Task: estimate the r2SCAN with spin-orbit coupling result for TiPb<sub>3</sub>O<sub>5</sub> [P2<sub>1</sub>].
Answer: r2SCAN spin splitting at the conduction band minimum 24 meV and valley splitting at the valence band maximum (r2SCAN) 0.000 meV

Task: estimate the r2SCAN with spin-orbit coupling result for Ag<sub>3</sub>SbS<sub>4</sub> [Pmn2<sub>1</sub>].
Answer: r2SCAN spin splitting at the conduction band minimum 0.000 meV, linear-in-k spin-splitting parameter of the conduction band edge from r²SCAN 0.07 eV Å, Rashba character of the spin texture around the conduction band minimum in r²SCAN 82 %, proportion of conduction band edge spin polarization along one axis, r2SCAN meta-GGA 89 %, overall proportion of CBM spin polarization along one axis from r2SCAN 89 % and valley splitting at the valence band maximum (r2SCAN) 0.000 meV